DFT results

## magnesium aluminum oxide spinel (Fd-3m), (100) surface plane
r2SCAN meta-GGA results
IP: 6.53 eV

## GeS2 (P21/c), (001) surface
r2SCAN meta-GGA results
IP: 6.79 eV

## MoScBaKO6 (P63mc), (10-10) surface plane
r2SCAN meta-GGA results
IP: 4.86 eV

## OsTeS (P213), (100) surface
r2SCAN meta-GGA results
IP: 4.97 eV